[r2SCAN+rVV10//rev-vdW-DF2] the reaction Rh(EtCp)(CO)2* → Rh(CO)2* + (EtCp)* on Rh(111) precovered with 7.6 CO per nm², 1.57 nm² cell (remark: the same calculation in rev-vdW-DF2 missed its lab check on clean surfaces' barriers; the energy of spin polarization is rev-vdW-DF2's; only an estimate, as no saddle converged; the slab's lower magnetic state isn't used): forward activation barrier from the adsorbed reactant = 3.24 eV
[rev-vdW-DF2] elementary step CH2CHCCH* + * → CHCHCCH* + H* on Ir(100) (remark: this method missed its lab check): forward activation barrier from the adsorbed reactant = 0.30 eV, E_TS − E(gas-phase reactant) = -4.23 eV
[optB88-vdW//rev-vdW-DF2] reaction Ru(EtCp)(dmpd)* → Ru(cyclo[C(CHCH3)CHCHCHCH])(dmpd)* + H* on Ru(0001) precovered with 7.5 CO per nm², 1.59 nm² cell, dmpd: 2,4-dimethylpentadienyl (remark: the same calculation in rev-vdW-DF2 missed its lab check on clean surfaces' barriers): forward activation barrier from the adsorbed reactant = 0.46 eV, coverage-induced shift of the transition-state energy from its clean-surface value, both relative to the gas phase = -0.21 eV